Calculated properties

Formula & Case & Theory & Remark & Mean length of the stretching bonds [Å] \\
\hline
α-cristobalite SiO$_2$(101) with a single-silanol density of 4.9 nm⁻² & band of the symmetric Mo-Cl stretch of Cl bonded to Mo (one mode per cell) at the reacting site before the step O-MoCl4* + NH3 → O-MoCl3(NH2)* + HCl (earlier: MoCl5 binds at O-H and loses Cl as HCl), lateral cell size 1.6 nm² & rev-vdW-DF2 & - & 2.260 \\
otherwise H-covered Si(110) & band of the antisymmetric Si-Cl stretch of Cl bonded to Si (one mode per cell) at the reacting site after the step SiH2Cl2(g) → SiHCl2* + H* (at two bonded surface atoms (bare Ge and bare Ge)), 1.3 nm² cell & rev-vdW-DF2 & the product may have lower forms & 2.074 \\